DFT results

crystal; system; functional; remark; Gibbs energy barrier at 25 °C (largest rise from the reactants or any minimum reached first) [kJ/mol]; log10 of the Eyring rate per bond in s⁻¹ (25 °C, 1 mol/L of etchant)
Ge–N bond scission by HF(aq) in the GeF3-NH2 cluster model of an oxidized Ge nitride surface; 3 extra explicit H2O, [etchant] = 1 M, associative pathway; LC-ωPBE-D3(BJ)/SMD//B3LYP-D4; this method missed its lab check; 95.3; -3.9